DFT results

DFT (PBEsol) gives AlGa2N3 (P3m1) (remark: without LO-TO splitting) a maximum zone-center phonon frequency (no LO-TO splitting) of 746 1/cm.
DFT (PBE) predicts that Ca3SbN (Pm-3m) (+2% strain along the [110] axis, no transverse cell relaxation) (remark: without LO-TO splitting) has a maximum zone-center phonon frequency (no LO-TO splitting) of 321 1/cm.
DFT (PBEsol) gives Co2PtSi3 (P4/mmm) (remark: without LO-TO splitting) a maximum zone-center phonon frequency (no LO-TO splitting) of 337 1/cm.
MACE-MPA-0 (machine-learned potential) gives InAl3Sb2As2 (Amm2) (remark: without LO-TO splitting) a maximum zone-center phonon frequency (no LO-TO splitting) of 307 1/cm.